Calculated properties

crystal, symmetry, functional, remark, formation energy referenced to the P63/m phases of Sn3N4 and Ge3N4 [meV/atom]
SnGe5N8, Pm, RPBE, doubtful: it includes the strain energy of another functional's geometry, 33.67